Calculated properties

With transition-state theory on optB88-vdW//r2SCAN+rVV10, we obtain for H2O adsorbed on a full inhibitor layer of acetic acid (bound by AcOH + OH* → C2H3O2* + H2O; 0.7 per nm²) on methylated amorphous SiO2 (a model of SiOCH), with 2.8 Si-CH3 and 1.4 OH per nm² (1.45 nm² cell) (remark: r2SCAN+rVV10 missed its lab check on layers' densities and losses; one patch of a glass that a learned potential made; the slab may have a lower form) a Arrhenius activation energy of molecular desorption (250 °C) of 0.42 eV, a log10 of the rate constant of molecular desorption in s⁻¹ (150 °C) of 10.1, a log10 of the rate constant of molecular desorption in s⁻¹ (250 °C) of 11.1, a log10 of the rate constant of molecular desorption in s⁻¹ (350 °C) of 11.7 and a log10 of the rate constant of molecular desorption in s⁻¹ (450 °C) of 12.2.